Task: estimate the HSE06 hybrid DFT result for Ge2SnSe2Te2 (space group C2/m) (on the lattice of Ge2PtSe2Te2).
Answer: electronic density of states near the Fermi level (within about 0.2 eV) 0.249 states/eV per atom

Q: What does r2SCAN meta-GGA give for orthorhombic ScHfLuTi₅ (space group No. 38)?
A: The electronic density of states near the Fermi level (within about 0.2 eV) is 0.834 states/eV per atom.

Task: estimate the optPBE-vdW result for tetragonal MnCu₃Zn₄ (space group No. 123).
Answer: electronic density of states near the Fermi level (within about 0.2 eV) 0.346 states/eV per atom, spin polarisation in the vicinity of the Fermi level -18.59 % and largest local spin magnetic moment μ_spin 2.646 μ_B

In the lab, Mn3B4 (Immm) shows an ordered moment of 0.44 μB (orthorhombic, for Mn, 4.2 K, Mn II site).
Q: What does rMS-RPBEl give for orthorhombic Mn₃B₄ (space group No. 71)?
A: The electronic density of states near the Fermi level (within about 0.2 eV) is 0.414 states/eV per atom, the spin polarisation in the vicinity of the Fermi level is 5.25 % and the largest local spin magnetic moment μ_spin is 2.082 μ_B.

Q: What does BLYP+U give for hexagonal HoIr₃Cu₂ (space group No. 191) (in the HoCo₃Cu₂ lattice)?
A: The electronic density of states near the Fermi level (within about 0.2 eV) is 0.785 states/eV per atom, the spin polarisation in the vicinity of the Fermi level is 0.74 % and the largest local spin magnetic moment μ_spin is 3.918 μ_B.

Q: What does r2SCAN+rVV10 give for Mn2MoSeTe5 (space group Cm) (remark: doubtful)?
A: The electronic density of states near the Fermi level (within about 0.2 eV) is 0.493 states/eV per atom, the spin polarisation in the vicinity of the Fermi level is -4.25 % and the largest local spin magnetic moment μ_spin is 3.646 μ_B.

Task: estimate the HSE06 hybrid DFT result for tetragonal TiNbCu₈ (space group No. 83).
Answer: electronic density of states near the Fermi level (within about 0.2 eV) 0.455 states/eV per atom

Task: estimate the OFR2 result for tetragonal Sr₂Pd₄ZnPb₃ (space group No. 115).
Answer: electronic density of states near the Fermi level (within about 0.2 eV) 0.503 states/eV per atom

Q: What does DFT-LDA give for tetragonal Ba₂OsAs₂ (space group No. 139)?
A: The electronic density of states near the Fermi level (within about 0.2 eV) is 0.551 states/eV per atom, the spin polarisation in the vicinity of the Fermi level is -26.48 % and the largest local spin magnetic moment μ_spin is 0.267 μ_B.

Q: What does DFT-LDA give for tetragonal CsGeO (space group No. 139)?
A: The electronic density of states near the Fermi level (within about 0.2 eV) is 0.244 states/eV per atom.

Task: estimate the r2SCAN meta-GGA result for tetragonal Pd₅Cu₄ (space group No. 139) (-2% equibiaxial strain in (100)).
Answer: electronic density of states near the Fermi level (within about 0.2 eV) 0.692 states/eV per atom, strain energy Es 8.368 meV/atom and avg. in-plane stress (+ = tension) -4.871 GPa

Q: What does HSE06 hybrid DFT give for beta-ZrSi (space group Cmcm) (-2% uniaxial strain along [001])?
A: The electronic density of states near the Fermi level (within about 0.2 eV) is 0.221 states/eV per atom, the average band velocity magnitude at EF is 5.795 10⁵ m/s, the strain energy Es is 4.259 meV/atom and the σ (uniaxial, tension positive) is -3.981 GPa.

Task: estimate the r2SCAN meta-GGA result for cubic Pu₄As₃P (space group No. 221) (+1.5% equibiaxial strain in (001)) (remark: doubtful: the cells may be in different spin or electronic states, so their differences needn't come from the stated change).
Answer: electronic density of states near the Fermi level (within about 0.2 eV) 0.852 states/eV per atom, spin polarisation in the vicinity of the Fermi level 99.28 %, largest local spin magnetic moment μ_spin 4.766 μ_B and strain energy Es -0.342 meV/atom

Task: estimate the HSE06 hybrid DFT result for tetragonal InGa₂Se₄ (space group No. 111).
Answer: electronic density of states near the Fermi level (within about 0.2 eV) 0.272 states/eV per atom

Q: What does DFT (PBEsol) give for cubic V₄RhPt (space group No. 216) (+3.6% equibiaxial strain in (001))?
A: The electronic density of states near the Fermi level (within about 0.2 eV) is 0.954 states/eV per atom, the strain energy Es is 28.54 meV/atom and the avg. in-plane stress (+ = tension) is 9.220 GPa.

Q: What does r2SCAN+SOC give for rhombohedral KRhBr₆ (space group No. 148) (remark: doubtful: a missing or small moment may come from starting with too little spin, or none)?
A: The electronic density of states near the Fermi level (within about 0.2 eV) is 1.012 states/eV per atom.

Q: What does rMS-RPBEl give for HfTiGe (space group P4/nmm)?
A: The electronic density of states near the Fermi level (within about 0.2 eV) is 0.774 states/eV per atom.

Q: What does AM05 give for tetragonal ZnY₂Cu₂ (space group No. 127) (remark: doubtful)?
A: The electronic density of states near the Fermi level (within about 0.2 eV) is 0.825 states/eV per atom.

Task: estimate the MS-B86bl result for orthorhombic Sc₂MnNi₃ (space group No. 65).
Answer: electronic density of states near the Fermi level (within about 0.2 eV) 0.686 states/eV per atom, spin polarisation in the vicinity of the Fermi level -24.30 % and largest local spin magnetic moment μ_spin 3.688 μ_B

Q: What does TM give for tetragonal Fe₃Co₃Pd₂ (space group No. 99) (at 3 GPa)?
A: The electronic density of states near the Fermi level (within about 0.2 eV) is 0.566 states/eV per atom, the spin polarisation in the vicinity of the Fermi level is -48.51 % and the largest local spin magnetic moment μ_spin is 2.902 μ_B.

Q: What does DFT-LDA give for rhombohedral Ga₂SeTe₂ (space group No. 160)?
A: The electronic density of states near the Fermi level (within about 0.2 eV) is 0.395 states/eV per atom.

Q: What does WC give for Ti3Mo3C4 (space group P3m1)?
A: The electronic density of states near the Fermi level (within about 0.2 eV) is 0.731 states/eV per atom.

Task: estimate the rev-vdW-DF2 result for tetragonal V₅MoRu₄ (space group No. 123).
Answer: electronic density of states near the Fermi level (within about 0.2 eV) 1.256 states/eV per atom

Task: estimate the rVV10 result for orthorhombic NiOBr (space group No. 59).
Answer: electronic density of states near the Fermi level (within about 0.2 eV) 0.557 states/eV per atom, spin polarisation in the vicinity of the Fermi level 35.04 %, Voigt–Reuss–Hill shear modulus 24.52 GPa, Young's modulus (Voigt–Reuss–Hill average) 63.56 GPa, largest local spin magnetic moment μ_spin 0.678 μ_B and polycrystalline Poisson's ratio ν (Hill average) 0.296